First-principles data

We ran DFT-HSE06 on C16H14CdN6 (space group P21/c) and found that its calculated band-gap energy is 2.9 eV.
We ran DFT-HSE06 on At3CsTi (space group P63/mmc) and found that its calculated band-gap energy is 2.3 eV.
When F6SnTi (space group C2/c) is calculated with DFT-r2SCAN, the calculated band-gap energy is 3.0 eV.
We ran DFT-HSE06 on Bi2HoLi3S6 (space group C2/m) (remark: 4f levels left out) and found that its calculated band-gap energy is 2.6 eV.
When CeGaSe2 (space group P21/m) is calculated with DFT-r2SCAN, the calculated band-gap energy is 0.8 eV.
When CoRh5S8 (space group F-43m) is calculated with DFT-r2SCAN, the calculated band-gap energy is 0.1 eV.
We ran DFT-HSE06 on AgPuBr4 (space group C2/m) and found that its calculated band-gap energy is 2.8 eV.
When Ca2ScGaO (space group P4/mmm) is calculated with DFT-HSE06, the calculated band-gap energy is 0.0 eV.
When BaNbO6Sb (space group P-31c) is calculated with DFT-HSE06, the calculated band-gap energy is 4.2 eV.
When Ag2CoSe8Sn3 (space group R-3m) is calculated with DFT-HSE06, the calculated band-gap energy is 0.0 eV.
We ran r2SCAN+U+rVV10 on Cl8Cu2MnRb (space group P-1) and found that its calculated band-gap energy is 0.6 eV.
When AgHfInTe3 (space group P21/m) is calculated with r2SCAN+rVV10, the calculated band-gap energy is 0.2 eV.